SnVSe₂ (tin vanadium selenide) (P6̄m2) by r2SCAN -> compression modulus 53 GPa
C₄H₆ON₂S₂ (P1̄) by r2SCAN+rVV10 -> compression modulus 12 GPa
Ti-Ta-Sn compound Ti₃Ta₃Sn₂ (R32) by r2SCAN -> compression modulus 147 GPa
Ca-Au-Ga compound CaAuGa₆ (P4/mmm) by r2SCAN -> compression modulus 68 GPa